According to rev-vdW-DF2//r2SCAN+rVV10, a full inhibitor layer of butanethiol (bound by BuSH → C4H9S* + ½ H2) on Ru(10-10) (clean surface) (surface cell area 0.92 nm², 6.5 molecules nm⁻²) (remark: r2SCAN+rVV10 missed its lab check on layers' densities and losses; its electronic state is in doubt) has a mean reaction energy per molecule of -2.05 eV.

At the transition-state theory on optB88-vdW//r2SCAN+rVV10 level, H2O adsorbed on a full inhibitor layer of butyltrihydroxysilane (bound by Si(nBu)(OH)3 + OH* → SiC4H11O3* + H2O; 4.2 per nm²) on a-HfO2 slab with 6.7 surface OH per nm² (supercell area 1.19 nm², p_gas = 10 Pa) (remark: r2SCAN+rVV10 missed its lab check on layers' densities and losses; one patch of a glass that a learned potential made; the reference surface relaxed to a lower form) shows a log10 of the equilibrium fractional coverage by the intact molecule, ignoring reactions (250 °C) of -4.1.